With G0W0@ωB97X-D3(BJ)//ωB97X-D3(BJ), we obtain for gaseous SnCl4(py) (name: tetrachloro(pyridine)tin) (remark: not checked against measurements) an IE of occupied level 2, numbered from the top with degenerate levels merged of 10.8 eV, an IE of occupied level 3, numbered from the top with degenerate levels merged of 11.3 eV, an IE of occupied level 4, numbered from the top with degenerate levels merged of 11.5 eV, an IE of occupied level 5, numbered from the top with degenerate levels merged of 11.6 eV, an IE of occupied level 6, numbered from the top with degenerate levels merged of 11.9 eV and an IE of occupied level 7, numbered from the top with degenerate levels merged of 12.2 eV.
Calculations on Ti on Si's site next to interstitial F in 4H-SiC (space group P63mc) (4H polytype, charge 0, spin 1/2, on the quasi-cubic site of Si, about Cs symmetry, nucleus: Si with 4 C at 1.83 to 1.91 Å, 3.23 Å from the atom with the most spin, mean of 2 alike) with PBEsol on HSE06 geometries (remark: this charge is never the stable one; the isotropic part lacks core polarization) yield an isotropic part of the ²⁹Si hyperfine tensor of -29.0 MHz and an anisotropic part b of the silicon-29 hyperfine interaction (where A∥ = a + 2b) of -0.87 MHz.
With HSE06, we obtain for OH on S's site in free-standing monolayer SnS (puckered) (remark: such values missed their lab check) a (-/+) level relative to the valence band maximum of 1.57 eV, a (-/+) level's depth below the conduction band minimum of 0.66 eV and a (+1/-1) charge transition level relative to the vacuum level of -3.64 eV.
Calculations on the gas-phase dissociation Ti(NMe2)3(O2CH)⁺ → Ti(NMe2)2(O2CH) + NMe2⁺ (rearranged) with ωB97M-V//ωB97X-D3(BJ) (remark: not checked against measurements) yield a dissociation energy at 0 K of 1.61 eV.
Calculations on a surface O atom (bonded to 4 La; 0.9 Å below the adsorbate-free surface's top heavy atom) beside reacted HCl (split into Cl (on La) and H (on O)) on bare h-La2O3(0001) (adsorbed at an areal density of 0.83/nm²) with r2SCAN on r2SCAN+rVV10 geometries (remark: other products may be lower) yield a ground-state Bader charge of O of -1.36 e.
Calculations on a cadmium-on-carbon substitution (Cd_{C}) in hexagonal Ta2AlC (space group No. 194) with RPBE on r2SCAN geometries (remark: not checked against measurements) yield a Cd impurity formation energy, referenced to bulk Cd and diamond of 9.24 eV.
Calculations on the reaction Hf(C2H5)2* + F* + C2H6(g) → Hf(C2H5)3* + HF(g) at a top Hf atom (originally bonded to 6 F; already out on the surface, 6.3 Å from its lattice site) on m-HfO2(-111) fluorinated to 18.3 F per nm² (after surface restructuring, in a cell of 1.31 nm²) with r2SCAN+rVV10 (remark: not checked against measurements; the surface has many rebuilt forms, and lower ones may exist; the surface is metastable, as it has a lower form) yield a reaction energy of the ligand uptake step of 2.61 eV.
With r2SCAN molecular dynamics, we obtain for the recoil ejection of Hf from the surface of reconstructed clean m-HfO2(001) surface, subsequently with S substituted for O at 2.8 nm⁻² (kick along the outward normal to the Hf atom, which has 4 Hf-O and 2 Hf-S bonds to the surface and lies 1.16 Å below the highest atom, 1.06 nm² cell at 0 K, one trajectory after a recoil of 16.98 eV, the departing fragment being the kicked atoms with any ligands that hung on them, less any that have broken away) an out-of-plane kinetic energy of the departing fragment at 13.77 fs of 14.75 eV, an out-of-plane kinetic energy of the departing fragment at 25.47 fs of 12.26 eV, an out-of-plane kinetic energy of the departing fragment at 40.96 fs of 9.95 eV, an out-of-plane kinetic energy of the departing fragment at 58 fs of 8.31 eV, an out-of-plane kinetic energy of the departing fragment at 72.98 fs of 7.15 eV and an out-of-plane kinetic energy of the departing fragment at 93.98 fs of 4.46 eV.
With r2SCAN, we obtain for defect complex of an oxygen vacancy and an added hydrogen atom near the a-HfO2/a-InGaZnO4 heterointerface (distance from interface 1 into the amorphous HfO2: 1.1 Å) (remark: one site in one model; the defect moves or rebonds away from this site; a lower state of another sort isn't counted; a lower structure may be missing; the passivant doesn't stay bonded at the defect; includes a wider rearrangement of the stack; not checked against measurements) a binding energy E_b referenced to an isolated H atom, positive for a bound state, for the Fermi level at the valence band maximum of amorphous InGaZnO4 of 4.89 eV, a H binding energy with E_F at midgap of a-InGaZnO4 (free-atom reference, positive = bound) of 4.14 eV and a binding energy of H relative to a free H atom (positive if bound), Fermi level at the CBM of amorphous InGaZnO4 of 3.38 eV.
With r2SCAN+rVV10, we obtain for the etch step (*N)SiF3 + HF(g) + H2O(g) → *NH + H2O(g) + SiF4(g) (HF breaking the last Si-N back bond, with H2O as the proton's relay; once the site has reacted with 2 HF) on amorphous Si3N4 with 4.3 NH2 and 4.3 NH per nm² (at the Si that starts bonded to F at 1.58, F at 1.58, F at 1.58 and N at 1.67 Å, whose 1.67 Å bond breaks, 1.16 nm² cell) (remark: its edge-sharing tetrahedra may be unusually reactive; one patch of a glass that a learned potential made; one site of one small amorphous model; the surface is metastable, as it has a lower form) a change in zero-point energy from isolated reactants to isolated products of 0.08 eV.
Calculations on clean c-TaN(100) substrate, distorted, after BH3 adsorption (molecular adsorption, coverage 0.65 nm⁻²) with rev-vdW-DF2 (remark: the thin slab distorts; the surface is metastable, as it has a lower form) yield a shortest B(adsorbate)-N(surface) bond length of 1.51 Å.
Calculations on intact adsorbed HCOOH on chlorinated rutile TiO2(110), with 2.6 terminal Cl and 2.6 bridging Cl per nm² (adsorbed at an areal density of 0.87/nm²) with r2SCAN on r2SCAN+rVV10 geometries yield a change in vacuum level on adsorption (after minus before) of -0.45 eV.
Calculations on Be on Al's site next to interstitial H in wurtzite AlN (space group P63mc) (charge -1, spin 1/2, about Cs symmetry, nucleus: Al with 4 N at 1.90 to 1.92 Å and 1 H at 1.94 Å, 1.94 Å from the atom with the most spin, mean of 2 alike) with DD-PBE0 on HSE06 geometries (remark: this charge is never the stable one; the isotropic part lacks core polarization) yield an isotropic component of the aluminum-27 hyperfine interaction of -16.2 MHz and a b(²⁷Al) = (A_∥ − A_iso)/2 of 1.83 MHz.
With rev-vdW-DF2, we obtain for NH2* on Cl-precovered Ru(0001), 6.9 Cl nm⁻² (1.02 nm² surface supercell) a shortest adsorbate-to-substrate N–Ru bond distance of 2.06 Å and a N–H bond length in the adsorbate of 1.03 Å.
Calculations on a palladium interstitial (Pd_{i}) in hexagonal TaSi2 (space group No. 180) with RPBE on r2SCAN geometries (remark: not checked against measurements) yield an E_sol(Pd) vs. bulk Pd of 2.94 eV.
With HSE06 on r2SCAN geometries, we obtain for an In atom (bonded to 5 O; 3.64 Å from the defect) at an O vacancy (charge 0; the missing O was bonded to 4 In; nearest metals In at 1.8 Å, In at 2.0 Å, In at 2.4 Å, In at 2.7 Å and In at 3.6 Å) in amorphous indium gallium zinc oxide with an atomic ratio of In:Ga:Zn = 4:1:1 (remark: such values missed their lab check, which had only other elements; a learned potential made the glass; it may ionize in a larger cell) a ¹¹⁵In NMR quadrupolar coupling parameter C_Q of 199 MHz.
Calculations on SiF4* → SiF3* + F* on Si-terminated Mo3Si(110) with 14.8 Si/nm² preadsorbed (1.35 nm² surface supercell) with harmonic transition-state theory on RPBE//rev-vdW-DF2 (remark: the layer has a lower arrangement that the search missed; the reactant is unbound in this method, so this means little) yield a log10 of the forward rate constant in s⁻¹ at 200 °C of -3.6, a log10 of the forward rate constant in s⁻¹ at 300 °C of -1.0 and a log10 of the forward rate constant in s⁻¹ at 400 °C of 0.9.
With harmonic transition-state theory on optB88-vdW//rev-vdW-DF2, we obtain for the reaction NiCp(NO)* → Ni(Cp)* + NO* on Ni-terminated δ-Ni2Si(100) (axes b < a < c) precovered with 13.4 Si per nm² (1.05 nm² surface supercell) (remark: the same calculation in rev-vdW-DF2 missed its lab check on clean surfaces' barriers; an adsorbed state may be short-lived; may be too fast, as any rise to the separated fragments isn't counted) a log10 of the forward rate constant in s⁻¹ at 200 °C of 6.1, a log10 of the forward rate constant in s⁻¹ at 300 °C of 7.3 and a log10 of the forward rate constant in s⁻¹ at 400 °C of 8.2.
Calculations on interstitial H in amorphous In-Sn-Zn oxide (In:Sn:Zn = 1:1:1) with HSE06 (remark: a learned potential made the glass; probably too shallow; leaves out levels buried in the valence band) yield a site-to-site standard deviation of the filled Kohn-Sham H level, q = -1 of 0.19 eV.
Calculations on the band of the umbrella of CH3 bonded to Al (one mode per cell) at the reacting site after the step O-H* + O-AlMe2* → (O)2AlMe* + CH4 (earlier: AlMe3 monomer binds at O-H and loses Me as CH4) on amorphous InGaZnO4 with 6.9 OH per nm² (1.2 nm² cell) with rev-vdW-DF2 (remark: such values missed their lab check in r2SCAN+rVV10; one small patch, and a learned potential made the glass; the product may have lower forms) yield a harm. freq. of 1176 cm-1.
With r2SCAN on HSE06 geometries, we obtain for a pair made of a zirconium-on-aluminum substitution and a hydrogen interstitial (Zr_{Al}–H_{i}) in sapphire (Al2O3) (charge +1, spin 1/2, about C1 symmetry, nucleus: O with 3 Al at 1.85 to 1.98 Å, 1 Zr at 2.01 Å and 1 H at 2.07 Å, 2.07 Å from the atom with the most spin, mean of 2 alike) (remark: this charge is never the stable one) a ¹⁷O quadrupolar coupling constant C_Q of 2.40 MHz and an atomic spin population (Voronoi partitioning) of 0.037 electrons.
With ωB97M-V//ωB97X-D3(BJ), we obtain for the gas-phase ligand exchange Cu(dmap)2 + Zn(C2H5)2 → Cu(C2H5)(dmap) + Zn(C2H5)(dmap) (dmap: 1-dimethylamino-2-propoxide) (remark: not checked against measurements) a ΔH of reaction at 298 K of 44.8 kJ/mol, a reaction Gibbs energy Δ_rG at 100 °C and 1 bar of 39.6 kJ/mol, a reaction Gibbs energy Δ_rG at 200 °C and 1 bar of 38.0 kJ/mol, a reaction Gibbs energy Δ_rG at 300 °C and 1 bar of 36.4 kJ/mol and a reaction Gibbs energy Δ_rG at 400 °C and 1 bar of 34.7 kJ/mol.
Calculations on an isolated Zn adatom on the clean (001) surface of tetragonal β-Mo2N-type W2N with transition-state theory on RPBE with rev-vdW-DF2's prefactor (remark: the same calculation in r2SCAN+rVV10 missed its lab check on barriers; the surface is metastable, as it has a lower form) yield a single-path hopping rate in the most favorable direction at 25 °C of 1500 s⁻¹, a single-path hopping rate in the most favorable direction at 100 °C of 160000 s⁻¹, a single-path hopping rate in the most favorable direction at 250 °C of 3.5e+07 s⁻¹ and a single-path hopping rate in the most favorable direction at 400 °C of 6.8e+08 s⁻¹.
Calculations on the aqueous-phase deprotonation [Ce(C4H4O6)(H2O)6]²⁺ → [Ce(C4H4O6)(OH)(H2O)4]⁺ + H⁺ + H2O (ligand, in any protonation state: L-tartrate) with LC-ωPBE-D3(BJ)/SMD//B3LYP-D4 with no outer waters and a literature proton hydration energy (remark: the same calculation in ωB97M-V/SMD missed its lab check; the method's mean absolute error on like measurements is 4.1 log units) yield an acidity constant pK_a at 25 °C of -1.4.